First-principles data

monoclinic Li4 O6 Pb1 Pt1 [C2, no. 5] was studied in r2SCAN, where its formation energy equals -1.55 eV/atom.

rhombohedral Br8 Li3 Mn1 Na3 [R3̄m, no. 166] was studied in r²SCAN+U+rVV10, where its formation energy equals -1.66 eV/atom.

Within r2SCAN, monoclinic Ca4 In1 Pd1 [C2/c, no. 15] is found to have a formation energy of -0.47 eV/atom.

Within r2SCAN, monoclinic Al3 Co7 [C2/m, no. 12] is found to have a formation energy of -0.29 eV/atom.

Within r2SCAN, orthorhombic Au1 In1 Pd2 [Pmma, no. 51] is found to have a formation energy of -0.43 eV/atom.

monoclinic Ca3 N6 Pu2 Zr1 [C2/m, no. 12] was studied in r2SCAN, where its formation energy equals -1.56 eV/atom.

Within r²SCAN+U, rhombohedral O24 P6 Sb3 V1 [R3, no. 146] is found to have a formation energy of -2.22 eV/atom.

orthorhombic Au1 In5 Pd6 [Immm, no. 71] was studied in r2SCAN, where its formation energy equals -0.53 eV/atom.

triclinic Mg1 Na4 Ni4 O10 [P1, no. 1] was studied in r²SCAN+U, where its formation energy equals -1.46 eV/atom.

triclinic Cl10 P1 Ta1 [P1̄, no. 2] was studied in r²SCAN+rVV10, where its formation energy equals -1.29 eV/atom.

Within r2SCAN, orthorhombic Ag₂TeO₄ (silver tellurate) [Fddd, no. 70] is found to have a formation energy of -0.56 eV/atom.

rhombohedral Ce1 N1 P1 Zn1 [R3̄m, no. 166] was studied in r2SCAN, where its formation energy equals -1.18 eV/atom.

Within r2SCAN, CeCoGe [P4/nmm] is found to have a formation energy of -0.58 eV/atom.

cubic Ba1 F12 In4 [Im3̄m, no. 229] was studied in r2SCAN, where its formation energy equals -2.82 eV/atom.

cubic In3 Ru1 Sc1 [Pm3̄m, no. 221] was studied in r2SCAN, where its formation energy equals -0.37 eV/atom.

orthorhombic Ir1 Mn5 [Amm2, no. 38] was studied in r2SCAN, where its formation energy equals -0.21 eV/atom.